Simulation summary

ScSi2NbO8 in I-4m2; DFT (LDA); hole effective mass (harmonic mean over directions) 2.384 mₑ
Ga4SeS3, sheet, +0.8% uniaxial strain in its plane, at right angles to a shortest lattice vector; DFT (PBEsol) (remark: doubtful); hole effective mass (harmonic mean over directions) 2.762 mₑ
Cs2Pb2Cl3Br3 in P-4m2, +1% biaxial strain in the (001) plane; optB88-vdW; hole effective mass (harmonic mean over directions) 0.167 mₑ
3C-SiC in F-43m, -1.5% uniaxial strain along [001], other dimensions held; vdW-DF-cx; hole effective mass (harmonic mean over directions) 0.502 mₑ; strain energy per atom 2.860 meV per atom; uniaxial stress (+ tensile, − compressive) -5.755 GPa; vs measured: unstrained SiC (3C, F-43m): hole mass 0.45 m_e
bismuth sulfide, isolated sheet, isotropic in-plane strain of +2%; SCAN; hole effective mass (harmonic mean over directions) 1.666 mₑ
Si5GeP8 in Cc; DFT (r2SCAN) (remark: doubtful); hole effective mass (harmonic mean over directions) 2.108 mₑ
magnesium tin oxide (MgSn3O4) in P4mm; rev-vdW-DF2; hole effective mass (harmonic mean over directions) 1.002 mₑ
In3Al3P2As4 in Cm, -0.8% (010) biaxial strain; DFT (PBEsol); hole effective mass (harmonic mean over directions) 0.175 mₑ; strain energy per atom 1.330 meV per atom; mean in-plane stress σ_∥ (positive = tensile) -1.074 GPa
cadmium mercury bromide (CdHgBr4), isolated sheet; DFT (PBE) (remark: doubtful); hole effective mass (harmonic mean over directions) 0.974 mₑ
lanthanum lutetium aluminum oxide (LaLuAl2O6) in R32; DFT (r2SCAN) (remark: doubtful); hole effective mass (harmonic mean over directions) 0.975 mₑ
cadmium zinc aluminum oxide (CdZnAl4O8) in F-43m, under 20 GPa pressure; WC; hole effective mass (harmonic mean over directions) 0.927 mₑ
cadmium lead oxide (CdPbO2) in P4/nmm; r²SCAN+rVV10 (remark: doubtful); hole effective mass (harmonic mean over directions) 1.154 mₑ
CaCl2-type calcium bromide, +1% axial strain in the [010] direction; GLLB-SC; hole effective mass (harmonic mean over directions) 0.987 mₑ
CsRbSiBrI5 in Imm2, (001) in-plane biaxial strain of +2.4%, no out-of-plane cell relaxation; DFT (PBEsol) (remark: doubtful); hole effective mass (harmonic mean over directions) 0.875 mₑ
InAl4As3Sb2 in R3m; DFT (PBEsol); hole effective mass (harmonic mean over directions) 0.185 mₑ
GeCrTe3, isolated sheet, isotropic in-plane strain of +3.6%; TPSS; hole effective mass (harmonic mean over directions) 0.286 mₑ; highest spin moment of any atom 3.172 Bohr magnetons; strain energy per atom 22.32 meV per atom; average in-plane stress σ_2D (+ tensile, − compressive) 2.259 N/m